Formula & System & Functional & Remark & Result \\
\hline
silver in fcc copper at the (111)/(1̄1̄5)[11̄0] asymmetric tilt boundary (Σ = 9) & substituting for Cu 1.0 Å from the boundary plane, one solute atom per 1.00 nm² & DFT (r2SCAN) & this method missed its lab check & energy of the segregated solute minus that of the solute on a substitutional site in bulk Cu -0.33 eV \\
Cl at the coincidence-site interface formed by Cu(111) and 3C-SiC(1̄1̄1̄) with C termination & substituting on the most compressed Cu site, one solute atom per 0.72 nm², matched at 13:9 surface cells, rotated by 13.9°, SiC strained by -1.4% and -1.4% & DFT (r2SCAN) & not checked against measurements; an idealized interface, with no sites tried inside the SiC & energy of the segregated solute minus that of the solute on a substitutional site in bulk Cu -0.77 eV \\
sulfur at the coincidence-lattice interface between the (001) faces of Cu and TiN & one solute atom per 0.83 nm², matched at 13:9 surface cells, rotated by 33.7°, TiN strained by 1.5% and 1.5% & DFT-PBEsol & not checked against measurements; an idealized interface, with no sites tried inside the TiN & solute binding energy at the most stable site relative to a substitutional site in bulk Cu, negative if bound -1.32 eV \\
F at the coincidence interface between Cu(111) and bcc Ta(110) & one solute atom per 0.78 nm², matched at 14:10 surface cells, rotated by 10.2°, Ta strained by 3.1% and -2.7% & RPBE & not checked against measurements; an idealized interface, with no sites tried inside the Ta & solute binding energy at the most stable site relative to a substitutional site in bulk Cu, negative if bound -1.51 eV \\
Pd at the Cu(111)/TaN(0001) coincidence interface with N-terminated WC-type TaN & substituting for Cu 2.9 Å from the interface plane, one solute atom per 0.66 nm², matched at 4:3 surface cells, rotated by 30°, TaN strained by -0.6% and -0.6% & DFT (r2SCAN) & not checked against measurements; an idealized interface, with no sites tried inside the TaN & energy of the segregated solute minus that of the solute on a substitutional site in bulk Cu 0.08 eV \\
S segregant at the O-terminated Cu(111)/SiO₂(0001) coincidence interface (SiO₂ as α-quartz) & substituting on the most compressed Cu site, one solute atom per 0.66 nm², matched at 4:1 surface cells, rotated by 0°, SiO2 strained by 2.8% and 2.8% & DFT (r2SCAN) & not checked against measurements; an idealized interface, with no sites tried inside the SiO2 & energy of the segregated solute minus that of the solute on a substitutional site in bulk Cu 0.19 eV \\